At the r2SCAN+rVV10 with HSE06 band edges level, P63/mmc Hf(10-11) on Amm2 BaTiO3(010) (remark: this method failed a lab check: a barrier's change between two metals on one substrate) shows an electron barrier of 0.101 eV and a hole barrier of 3.41 eV. According to r2SCAN+rVV10 with HSE06 band edges, the TiN(100) [Fm-3m]/CsCl(110) [Pm-3m] contact (remark: this method failed a lab check: a barrier's change between two metals on one substrate) has an electron barrier of 1.84 eV and a hole barrier of 4.75 eV. At the r2SCAN+rVV10 with HSE06 band edges level, Pm-3m LuPd(110) on Pnma SrCaSn(100) (remark: this method failed a lab check: a barrier's change between two metals on one substrate) shows an electron barrier of 0.181 eV and a hole barrier of 0.438 eV. According to r2SCAN+rVV10 with HSE06 band edges, the FeCo(110) [Pm-3m]/OsP<sub>2</sub>(010) [Pnnm] contact (remark: this method failed a lab check: a barrier's change between two metals on one substrate) has an electron barrier of 0.137 eV and a hole barrier of 1.24 eV. At the r2SCAN+rVV10 with HSE06 band edges level, the Nb<sub>5</sub>Se<sub>4</sub>(100) [I4/m]/ZrO<sub>2</sub>(110) [Fm-3m] contact, fit 2 (remark: this method failed a lab check: a barrier's change between two metals on one substrate) shows an electron barrier of 0.705 eV and a hole barrier of 4.29 eV. At the r2SCAN+rVV10 with HSE06 band edges level, the TiO2-ended cubic perovskite-structured SrTiO<sub>3</sub>(001)/Pd(111) interface shows an electron barrier of 0.856 eV. At the r2SCAN with HSE06 band edges level, MoSi<sub>2</sub>/CdZnTe<sub>2</sub>(110) (remark: this method failed a lab check: a barrier's change between two contacts on one III–V crystal; this method failed a lab check: a barrier's change between two nitrides or other such compounds on Si or Ge) shows an electron barrier of 0.811 eV and a hole barrier of 0.666 eV. According to r2SCAN+rVV10 with HSE06 band edges, 1L MoS<sub>2</sub> supported on VS<sub>2</sub> (remark: this method failed a lab check: a barrier's change between two contacts, against spectra) has an electron barrier of 1.32 eV and a hole barrier of 0.759 eV. At the r2SCAN+rVV10 with HSE06 band edges level, P42/mnm TaO2(110) on Pm-3m PbTiO3(100) (remark: this method failed a lab check: a barrier's change between two metals on one substrate) shows an electron barrier of 0.0699 eV and a hole barrier of 2.64 eV. According to r2SCAN+rVV10 with HSE06 band edges, the Ag(100) [Fm-3m]/GeS(100) [Pnma] contact, fit 2 (remark: this method failed a lab check: a barrier's change between two metals on one substrate) has an electron barrier of 0.579 eV and a hole barrier of 1.11 eV. At the r2SCAN+rVV10 with HSE06 band edges level, the PrCd(110) [Pm-3m]/Zn<sub>2</sub>SiO<sub>4</sub>(11-20) [R-3] contact (remark: this method failed a lab check: a barrier's change between two metals on one substrate; 4f levels left out) shows an electron barrier of 1.25 eV and a hole barrier of 3.61 eV. According to r2SCAN+rVV10 with HSE06 band edges, the K-ended cubic perovskite-structured KMgF<sub>3</sub>(001)/Rh(111) interface has an electron barrier of 5.53 eV. According to r2SCAN+rVV10 with HSE06 band edges, the Ag(110) [Fm-3m]/ZnTe(110) [F-43m] contact, fit 2 (remark: this method failed a lab check: a barrier's change between two metals on one substrate) has an electron barrier of 1.18 eV and a hole barrier of 0.852 eV. At the r2SCAN+rVV10 with HSE06 band edges level, the Cu(111) [Fm-3m]/Ba<sub>2</sub>Bi<sub>2</sub>O<sub>5</sub>(10-1) [P2<sub>1</sub>/c] contact (remark: this method failed a lab check: a barrier's change between two metals on one substrate) shows an electron barrier of 0.897 eV and a hole barrier of 1.83 eV. At the r2SCAN with hybrid band edges level, a 4H-SiC channel with an a-Hf<sub>2</sub>Sc<sub>2</sub>O<sub>7</sub> dielectric (remark: a learned potential made the glass; this method failed a lab check: barrier for electrons) shows an electron barrier of 0.859 eV. According to r2SCAN+rVV10 with HSE06 band edges, Fm-3m CoSi2(110) on P-4m2 Si3Ge(112) [diamond structure (110)] (remark: this method failed a lab check: a barrier's change between two metals on one substrate) has an electron barrier of 0.383 eV and a hole barrier of 0.442 eV. According to r2SCAN+rVV10 with HSE06 band edges, Fm-3m Pd(100) on I-42d MgSiAs2(110) (remark: this method failed a lab check: a barrier's change between two metals on one substrate) has an electron barrier of 0.665 eV and a hole barrier of 1.09 eV. According to r2SCAN+rVV10 with HSE06 band edges, the K2NiF4-structured Sr<sub>2</sub>TiO<sub>4</sub>(001)/CuZn(110) interface has an electron barrier of 1.41 eV. At the r2SCAN+rVV10 with HSE06 band edges level, the Co<sub>2</sub>FeAl(111) [Fm-3m]/KSmS<sub>2</sub>(0001) [R-3m] contact (remark: this method failed a lab check: a barrier's change between two metals on one substrate; 4f levels left out) shows an electron barrier of 1.10 eV and a hole barrier of 1.99 eV. According to r2SCAN+rVV10 with HSE06 band edges, Fm-3m Pt(100) on F-43m DyNiSb(100) (remark: this method failed a lab check: a barrier's change between two metals on one substrate; 4f levels left out) has an electron barrier of 0.244 eV and a hole barrier of 0.188 eV. At the r2SCAN+rVV10 with HSE06 band edges level, 1L ZrS<sub>2</sub> supported on graphite (remark: this method failed a lab check: a barrier's change between two contacts, against spectra) shows an electron barrier of 0.253 eV and a hole barrier of 1.73 eV. At the r2SCAN with HSE06 band edges level, Ti2AlC on ZnS(110) (remark: this method failed a lab check: a barrier's change between two contacts on one III–V crystal; this method failed a lab check: a barrier's change between two nitrides or other such compounds on Si or Ge) shows an electron barrier of 1.23 eV and a hole barrier of 2.13 eV. According to r2SCAN+rVV10 with HSE06 band edges, the VNi<sub>3</sub>(101) [I4/mmm]/B<sub>6</sub>As(10-11) [R-3m] contact (remark: this method failed a lab check: a barrier's change between two metals on one substrate) has an electron barrier of 1.57 eV and a hole barrier of 1.82 eV. According to r2SCAN+rVV10 with HSE06 band edges, the HfC(100) [Fm-3m]/ScAlN<sub>2</sub>(010) [Pmc2<sub>1</sub>] [wurtzite (10-10)] contact (remark: this method failed a lab check: a barrier's change between two metals on one substrate) has an electron barrier of 2.46 eV and a hole barrier of 1.75 eV.